Calculations on a boron substitutional on aluminum adjacent to a boron substitutional on aluminum in aluminum nitride (charge +1, spin 1/2, about C1 symmetry, nucleus: Al with 4 N at 1.88 to 1.93 Å, 4.29 Å from the atom with the most spin) with PBEsol on HSE06 geometries (remark: the isotropic part lacks core polarization) yield a ²⁷Al isotropic hyperfine coupling constant of 17.0 MHz and a b(²⁷Al) = (A_∥ − A_iso)/2 of 3.55 MHz. Calculations on a nitrogen substitutional on oxygen adjacent to a fluorine substitutional on oxygen in theta-alumina (charge -1, spin 1/2, on the O site with 3 Al at a mean 1.83 Å and the O site with 4 Al at a mean 1.93 Å, about C1 symmetry, nucleus: Al with 6 O at 1.78 to 2.04 Å, 3.23 Å from the atom with the most spin) with HSE06 hybrid DFT (remark: this charge is never the stable one; the isotropic part lacks core polarization) yield a ²⁷Al isotropic hyperfine coupling constant of 80.7 MHz and a b(²⁷Al) = (A_∥ − A_iso)/2 of 2.79 MHz.